B6N5As (Cm) / SevenNet-l3i5 (machine-learned potential) (remark: doubtful: it includes the strain energy of another functional's geometry) / formation energy per atom -0.86 eV per atom
Ca3CdF8 (calcium cadmium fluoride) (Cmmm) / GGA-PBE / formation energy per atom -3.47 eV per atom
Nb5C2N3 (R-3m) / GGA-PBE / formation energy per atom -0.85 eV per atom
rhombohedral NaNbO3 (R3c) / GGA-PBEsol / formation energy per atom -2.61 eV per atom; vs measured: NaNbO3 (orthorhombic, Pbcm): formation enthalpy -1287 kJ/mol (298 K)